DFT results

formula, symmetry, case, method, result
cubic double perovskite Sr2AlTaO6, -, -, r²SCAN0, theoretical E_gap 6.42 eV
Ga2AlN3, Cmc2_1, "bands: hse06, direction: fastest, kelvin: 300, field: 300, length: 50", ensemble Monte Carlo (on r²SCAN's valleys corrected by HSE06), "electron vd,max 2.93 10⁷ cm/s; field E at which electron vd reaches 90% of v_max 190 kV/cm; electric field at peak electron drift velocity 270 kV/cm; relative decrease in electron velocity between the peak-velocity field and twice that field 34 %; electron drift velocity under an applied field of 300 kV/cm 2.87 10⁷ cm/s; electron ⟨E⟩ at 300 kV/cm 0.693 eV"